DFT results

## germanium diffusion along the (10$\bar{1}$2)[1$\bar{2}$10] symmetric tilt grain boundary in hexagonal close-packed ruthenium
GGA-PBEsol results
remark: the same calculation in r2SCAN missed its lab check
migration barrier of the pair of substitutional Ge and a vacancy on Ru sites (along [1-210]): 2.34 eV
migration barrier of the pair of substitutional Ge and a vacancy on Ru sites (along [10-1-1]): 2.85 eV
migration barrier of the Ge interstitial or interstitialcy (along [1-210]): 0.93 eV